Simulation summary

[rev-vdW-DF2] a-SiO2 surface at a coverage of 4.1 OH/nm², band of the O-H stretch of hydrogen-bonded OH bonded to Si (the 2nd highest in wavenumber of 3 such; one mode per cell) at the reacting site after the step O-H* + SiMe3(OMe) → O-SiMe2(OMe)* + CH4, 1.5 nm² supercell (remark: not checked against measurements; one small patch, and a learned potential made the glass; the product may have lower forms): infrared intensity per cell for polarization perpendicular to the surface = 0.8 km/mol